First-principles data

Al2BaB2O7 [R32, #155]; SevenNet-l3i5 (machine-learned potential); formation energy: -2.85 eV atom⁻¹